First-principles data

Within r²SCAN, a neutral vacancy on the Si sublattice (V_Si) in MnSi₂Zr₆ in P31m (27 atoms per supercell) is found to have an average outward relaxation of the first-neighbor shell around the defect of 0.044 Å and a largest atomic shift in the host crystal of 0.150 Å. Within r²SCAN, a neutral vacancy on the Pt sublattice (V_Pt) in GeNi₃PtSi₃ in R3 (32 atoms per supercell) is found to have an average outward relaxation of the first-neighbor shell around the defect of -0.123 Å and a largest atomic shift in the host crystal of 0.317 Å. Within r²SCAN, a neutral As-on-P antisite defect (As_P) (site 1 of 2) in ordered In₀.₃₇₅Ga₀.₆₂₅P₀.₂₅As₀.₇₅ in P1 (32 atoms per supercell) is found to have an average outward relaxation of the first-neighbor shell around the defect of 0.061 Å and a largest atomic shift in the host crystal of 0.065 Å. Within r²SCAN, a neutral vacancy on the Rh sublattice (V_Rh) in BLa₂Pd₄Rh₂ in P4/mmm (36 atoms per supercell) is found to have an average outward relaxation of the first-neighbor shell around the defect of -0.018 Å and a largest atomic shift in the host crystal of 0.095 Å. A neutral vacancy on the Al sublattice (V_Al) in AlLa₆Y in P4/mmm (32 atoms per supercell) was studied in r²SCAN, where its average outward relaxation of the first-neighbor shell around the defect equals 0.084 Å and its largest atomic shift in the host crystal equals 0.152 Å. Within r²SCAN, a neutral vacancy on the Hf sublattice (V_Hf) (site 2 of 3) in Ga₆Hf₅ in Cmmm (44 atoms per supercell) is found to have an average outward relaxation of the first-neighbor shell around the defect of -0.105 Å and a largest atomic shift in the host crystal of 0.135 Å. Within r²SCAN, a neutral Co-on-Ru antisite defect (Co_Ru) (site 3 of 4) in Al₈CoCuRu₆ in P4/mmm (32 atoms per supercell) is found to have an average outward relaxation of the first-neighbor shell around the defect of -0.020 Å and a largest atomic shift in the host crystal of 0.046 Å. Within r²SCAN, a neutral vacancy on the Cd sublattice (V_Cd) in Bi₂CdK₄ in R3̄m (28 atoms per supercell) is found to have an average outward relaxation of the first-neighbor shell around the defect of -1.114 Å and a largest atomic shift in the host crystal of 1.114 Å. A neutral vacancy on the Cr sublattice (V_Cr) in CrS₂ in R3m (48 atoms per supercell) was studied in rVV10, where its average outward relaxation of the first-neighbor shell around the defect equals -0.067 Å and its largest atomic shift in the host crystal equals 0.092 Å. Within r²SCAN, a neutral Sc vacancy (next to 4 Ag and 9 Sc) in Sc4RuAg in P4/mmm (24-atom cell) is found to have an average outward relaxation of the first-neighbor shell around the defect of -0.050 Å and a largest atomic shift in the host crystal of 0.293 Å. A neutral Bi-on-Te antisite defect (Bi_Te) (site 1 of 2) in AsBi₃Sc₈Te₄ in R3̄m (32 atoms per supercell) was studied in r²SCAN, where its average outward relaxation of the first-neighbor shell around the defect equals -0.060 Å and its largest atomic shift in the host crystal equals 0.060 Å. Within r²SCAN, a neutral Hf vacancy (15-fold site) in Hf4Al3 in Cmmm (28-atom cell) is found to have an average outward relaxation of the first-neighbor shell around the defect of 0.025 Å and a largest atomic shift in the host crystal of 0.075 Å. A neutral Se-on-P antisite defect (Se_P) (site 1 of 2) in La₄P₂SbSe in P2/m (32 atoms per supercell) was studied in r²SCAN, where its average outward relaxation of the first-neighbor shell around the defect equals 0.085 Å and its largest atomic shift in the host crystal equals 0.089 Å. Within GGA-PBEsol, a neutral Mg vacancy in MgZnO2 in I-42d (under +0.75% of biaxial strain in the (001) plane, 32-atom cell) is found to have an average outward relaxation of the first-neighbor shell around the defect of 0.251 Å and a largest atomic shift in the host crystal of 0.259 Å. A neutral Ti-on-Zn antisite defect (Ti_Zn) in Rh₅TiZn₂ in I4/mmm (32 atoms per supercell) was studied in r²SCAN, where its average outward relaxation of the first-neighbor shell around the defect equals -0.001 Å and its largest atomic shift in the host crystal equals 0.038 Å. Within GGA-PBEsol, a neutral Np vacancy in NpS in Pm-3m (32-atom cell) is found to have an average outward relaxation of the first-neighbor shell around the defect of 0.076 Å and a largest atomic shift in the host crystal of 0.174 Å. Within r2SCAN+D3(BJ), a neutral vacancy on the Te sublattice (V_Te) (site 2 of 3) in ordered Ga₀.₅Al₀.₅Te₀.₃₇₅Se₀.₆₂₅ in P3m1 (48 atoms per supercell) is found to have an average outward relaxation of the first-neighbor shell around the defect of -0.460 Å and a largest atomic shift in the host crystal of 0.478 Å. Within r²SCAN, a neutral Zn vacancy (site 2 of 3) in Mg4CdZn3O8 in P1 (32-atom cell) is found to have an average outward relaxation of the first-neighbor shell around the defect of 0.270 Å and a largest atomic shift in the host crystal of 0.288 Å. Within r²SCAN, a neutral vacancy on the Cu sublattice (V_Cu) (11-fold site) in As₄CaCu₈ in I4/m (26 atoms per supercell) is found to have an average outward relaxation of the first-neighbor shell around the defect of -0.036 Å and a largest atomic shift in the host crystal of 0.179 Å. Within r²SCAN, a neutral vacancy on the Ga sublattice (V_Ga) in Ag₄GaSn in C2/m (24 atoms per supercell) is found to have an average outward relaxation of the first-neighbor shell around the defect of -0.089 Å and a largest atomic shift in the host crystal of 0.274 Å. Within r²SCAN, a neutral Sb-on-P antisite (site 2 of 7) in In8P7Sb in R3m (48-atom cell) is found to have an average outward relaxation of the first-neighbor shell around the defect of 0.189 Å and a largest atomic shift in the host crystal of 0.193 Å. Within r2SCAN+rVV10, a neutral vacancy on the Se sublattice (V_Se) in MoS₃SeTa in P3̄m1 (36 atoms per supercell) is found to have an average outward relaxation of the first-neighbor shell around the defect of 0.178 Å and a largest atomic shift in the host crystal of 0.487 Å. Within r²SCAN, a neutral vacancy on the La sublattice (V_La) (17-fold site) in AgLa₂Mg₄Rh in Amm2 (32 atoms per supercell) is found to have an average outward relaxation of the first-neighbor shell around the defect of 0.611 Å and a largest atomic shift in the host crystal of 0.611 Å. A neutral vacancy on the Ga sublattice (V_Ga) (next to 1 Ga, 2 Ir and 2 Rh) in Ga₄IrLa₂Rh₃ in P4̄m2 (30 atoms per supercell) was studied in r²SCAN, where its average outward relaxation of the first-neighbor shell around the defect equals -0.148 Å and its largest atomic shift in the host crystal equals 0.234 Å.